## Y3Ag2Ge4 in C2/m
r2SCAN results
number of electrons in occupied 4p states per Ge atom: 3.1
occupied Ge 4p band centre relative to EF: -3.16 eV

## TlSbCl4 in P21/c
r2SCAN+rVV10 results
number of electrons in occupied 6s states per Tl atom: 2.0
band center ε_6s − E_VBM of occupied Tl states: -2.92 eV
number of electrons in occupied 6p states per Tl atom: 0.7
number of electrons in occupied 5s states per Sb atom: 1.9
band center ε_5s − E_VBM of occupied Sb states: -7.21 eV
number of electrons in occupied 5p states per Sb atom: 2.0